Calculated properties

We ran r2SCAN+rVV10 on As4 Cd1 Mg1 Sn2 (I-4, #82) and found that its mean Bader charge (Mg) is 1.59 e, its mean Bader charge (Cd) is 0.55 e, its mean Bader charge (Sn) is 0.85 e and its mean Bader charge (As) is -0.96 e.

We ran DFT-r2SCAN on Ba1 Mn1 N2 (Cmce, #64) and found that its mean Bader charge (Ba) is 1.44 e, its mean Bader charge (Mn) is 1.40 e and its mean Bader charge (N) is -1.42 e.

When Ba2 In3 Pt2 (C2/m, #12) is calculated with DFT-r2SCAN, the mean Bader charge (Ba) is 1.20 e, the mean Bader charge (Pt) is -1.34 e and the mean Bader charge (In) is 0.09 e.

We ran r2SCAN+rVV10 on C13H20Cl2N2Ru (Cc) and found that its mean Bader charge (N) is -1.31 e, its mean Bader charge (H) is 0.08 e, its mean Bader charge (Ru) is 1.03 e, its mean Bader charge (C) is 0.09 e and its mean Bader charge (Cl) is -0.62 e.

We ran DFT-r2SCAN on Ge3 La2 Sn1 Zn4 (P-4m2, #115) and found that its mean Bader charge (La) is 1.52 e, its mean Bader charge (Zn) is -0.02 e, its mean Bader charge (Sn) is -0.45 e and its mean Bader charge (Ge) is -0.84 e.

When La2MnRhO6 (C2/m) is calculated with r2SCAN+U, the mean Bader charge (La) is 2.15 e, the mean Bader charge (Mn) is 1.81 e, the mean Bader charge (Rh) is 1.34 e and the mean Bader charge (O) is -1.24 e.

We ran DFT-r2SCAN on K2LiGaAs2 (Cmce) and found that its mean Bader charge (K) is 0.75 e, its mean Bader charge (Li) is 0.87 e, its mean Bader charge (Ga) is 0.56 e and its mean Bader charge (As) is -1.46 e.

When Cd1 Hg1 I4 In2 (C2/m, #12) is calculated with r2SCAN+rVV10, the mean Bader charge (Hg) is -0.09 e, the mean Bader charge (Cd) is 0.89 e, the mean Bader charge (In) is 0.65 e and the mean Bader charge (I) is -0.53 e.

We ran r2SCAN+U on Ag1 F5 Fe1 (C2/c, #15) and found that its mean Bader charge (Ag) is 1.29 e, its mean Bader charge (Fe) is 2.16 e and its mean Bader charge (F) is -0.69 e.

We ran DFT-r2SCAN on Ni1 Pd5 Sc2 (Pbam, #55) and found that its mean Bader charge (Sc) is 1.64 e, its mean Bader charge (Ni) is -0.13 e and its mean Bader charge (Pd) is -0.63 e.

We ran DFT-r2SCAN on As1 Y1 Zr1 (I4/mmm, #139) and found that its mean Bader charge (Y) is 1.48 e, its mean Bader charge (Zr) is 0.58 e and its mean Bader charge (As) is -2.06 e.

We ran DFT-r2SCAN on C1 Ga1 V3 (Cmcm, #63) and found that its mean Bader charge (V) is 1.00 e, its mean Bader charge (Ga) is -1.11 e and its mean Bader charge (C) is -1.90 e.